Calculated properties

When a native Mg interstitial in orthorhombic MgTe2O5 (#60) is calculated with r2SCAN with HSE06 band edges (remark: further charges may be stable), the (+2/+1) CTL above the VBM is 1.93 eV, the (+2/+1) CTL below the CBM is 1.43 eV, the (+1/0) CTL above the VBM is 1.96 eV and the (+1/0) CTL below the CBM is 1.41 eV.

When Ta4W3Fe (Pmmm) is calculated with r²SCAN, the mean spins by Hirshfeld partitioning (Fe) is 1.48 μB.

We ran r²SCAN on chromium on a CdZnTe2 (001) substrate and found that its γ_int is 2.10 J m⁻².

When rhombohedral ordered Mg0.2Cd0.8Se (#160) is calculated with r2SCAN+rVV10, the Mg RMS displacement per axis at 0 K is 0.062 angstrom, the Cd RMS displacement per axis at 0 K is 0.048 angstrom and the Se RMS displacement per axis at 0 K is 0.047 angstrom.

When triclinic Au2Sb3Xe2F19 (#2) is calculated with r2SCAN+rVV10 shifted to the HSE06 gap, the optical absorption coefficient for vertical transitions at a wavelength of 589 nm is 0.00 per μm and the theoretical maximum power conversion efficiency of a 0.5 μm thick solar cell from direct absorption is 13.4 %.

We ran r2SCAN + spin-orbit coupling on holes in the valence band of tetragonal Ni2WC8N8 (#140) (remark: The undoped crystal's own electrons and holes change the coefficient by 10 μV/K or more up to 10¹⁸ per cm³ at 900 K, and the second set's often at heavier doping and lower temperature too. Those values hang on the gap, and on giving electrons and holes the same relaxation time. r2SCAN usually makes a gap too narrow) and found that its S at carrier concentration 1e+21 cm⁻³ and T = 900 K is 81 μV K⁻¹.

When holes in the valence band of rhombohedral ordered Hg0.2Cd0.8Te (#160) is calculated with r2SCAN + spin-orbit coupling (remark: The undoped crystal's own electrons and holes change the coefficient by 10 μV/K or more up to 10¹⁸ per cm³ at 600 K and up to 10¹⁹ at 900 K, and the second set's often at heavier doping and lower temperature too. Those values, of which some even have their sign reversed, hang on the gap, and on giving electrons and holes the same relaxation time. r2SCAN usually makes a gap too narrow. HSE06 gives these bands a gap of 0.75 eV), the maximum PF/τ at 300 K is 3.2 ×10¹⁰ W/(m K² s) and the maximum PF/τ at 900 K is 17 ×10¹⁰ W/(m K² s).

We ran r2SCAN+rVV10 shifted to the HSE06 gap on orthorhombic C4N4S4Cl2 (#61) and found that its optical absorption coefficient for vertical transitions at a wavelength of 589 nm is 29 per μm.

We ran r²SCAN on tetragonal Al4In3AuBa2 (#115) and found that its modulus of the gold nuclear quadrupole coupling e²Qq/h is 150 MHz and its maximum gold nuclear quadrupole resonance (NQR) frequency is 75.0 MHz.

When Ir-193 Mossbauer data on monoclinic ZnIrNi2 (#8) is calculated with r²SCAN, the QS(Ir) is -0.66 mm/s, the Ir-site Vzz is -4.23 ×10²¹ V/m² and the EFG asymmetry parameter η at the Ir site is 0.28.

We ran r2SCAN+rVV10 shifted to the HSE06 gap on monoclinic AuK2I (#11) and found that its optical absorption coefficient for vertical transitions at a wavelength of 589 nm is 17 per μm.

When Sc3AuN (R-3c) is calculated with r²SCAN, the modulus of the gold nuclear quadrupole coupling e²Qq/h is 176 MHz and the maximum gold nuclear quadrupole resonance (NQR) frequency is 88.1 MHz.